DFT results

Within PET-OMAD-S+D3(BJ) (machine-learned potential), Ruddlesden-Popper Ba$_{2}$O$_{4}$Zr (I4/mmm, no. 139) (+3% uniaxial strain along [110]) is found to have an E$_{strain}$ of 7.107 meV atom⁻¹ and a uniaxial stress (tension positive) of 4.561 GPa. CoFe$_{3}$Ni$_{2}$ (C2/m, no. 12) (+1% uniaxial strain along [001]) was studied in EAM (force field), where its E$_{strain}$ equals 0.268 meV atom⁻¹ and its uniaxial stress (tension positive) equals 0.720 GPa. Within rigid-ion Morse (force field), cuprite (copper(I) oxide) (+1.2% biaxial strain in the (111) plane) is found to have an E$_{strain}$ of 1.219 meV atom⁻¹ and a mean in-plane stress σ$_{∥}$ (positive = tensile) of 1.316 GPa. Within rigid-ion Morse (force field), BaSrTi2O6 (P4/mmm) (+1.5% biaxial strain in the (001) plane) is found to have an E$_{strain}$ of 3.833 meV atom⁻¹ and a mean in-plane stress σ$_{∥}$ (positive = tensile) of 3.224 GPa. CdZn3O4 (Pm) (+1.5% biaxial strain in the (001) plane) was studied in HSE06 (remark: doubtful: it includes the strain energy of another functional's geometry), where its E$_{strain}$ equals 8.744 meV atom⁻¹. AlBiO$_{6}$Sc$_{2}$ (R3, no. 146) (-1% biaxial strain in the (0001) plane) was studied in PET-MAD-S 1.6 (machine-learned potential), where its E$_{strain}$ equals 2.895 meV atom⁻¹ and its mean in-plane stress σ$_{∥}$ (positive = tensile) equals -3.983 GPa. CdHgS$_{4}$Zn$_{2}$ (P3m1, no. 156) (+2% biaxial strain in the (0001) plane, other dimensions held) was studied in PBE, where its E$_{strain}$ equals 6.621 meV atom⁻¹ and its mean in-plane stress σ$_{∥}$ (positive = tensile) equals 2.357 GPa. titanium orthosilicate (F-43m, no. 216) (-1.5% biaxial strain in the (001) plane) was studied in LDA+U, where its E$_{strain}$ equals 2.290 meV atom⁻¹ and its mean in-plane stress σ$_{∥}$ (positive = tensile) equals -1.184 GPa.